DFT results

Task: estimate the RS-DDH result for MgCd2BeS4 [Pm].
Answer: calculated E_g (direct) 3.470 eV

Task: estimate the GGA-PBEsol result for TiRu5 [No. 189].
Answer: ρλ product along [001] 5.723 10⁻¹⁶ Ω m²

Task: estimate the rev-vdW-DF2 result for ordered NbAs0.125P0.875 [No. 35] (at 12 GPa).
Answer: electronic density of states near the Fermi level (within about 0.4 eV) 0.241 states/eV per atom

Task: estimate the vdW-DF-C09 result for molybdenum mononitride (MoN) [No. 194] (at 1.5 GPa).
Answer: electronic density of states near the Fermi level (within about 0.2 eV) 0.387 states/eV per atom

Task: estimate the GGA-PBEsol result for TaNb2MoP4 [No. 156] (on the lattice of TaW2MoP4).
Answer: phonon contribution to the basal-plane electrical resistivity at 300 K 22.49 micro-ohm cm, c-axis electron-phonon resistivity at 300 K 20.83 micro-ohm cm, λ_ep 0.190 and mean free path of electrons at 300 K 12.24 nm

Task: estimate the r²SCAN result for MgZnSn2Sb4 [No. 82] (at 4.5 GPa).
Answer: lowest ω_opt(Γ) (< 0 if imaginary) 31.72 1/cm

Task: estimate the MACE-MPA-0 (machine-learned potential) result for Sr2MgBN3 [No. 123] (remark: without LO-TO splitting).
Answer: highest Γ-point phonon frequency 1753 1/cm

Task: estimate the PET-OMat-S (machine-learned potential) result for NbCo2Zn [Fm-3m].
Answer: heat of formation -0.17 eV atom⁻¹